Within PET-OMAD-S (machine-learned potential), Al4P2AsSb (space group I-42m, tetragonal) (remark: without LO-TO splitting) is found to have an ω_max(Γ) of 395 cm⁻¹.

Within PBEsol, BaCu2TiS3Se (space group P1, triclinic) (remark: without LO-TO splitting) is found to have an ω_max(Γ) of 435 cm⁻¹.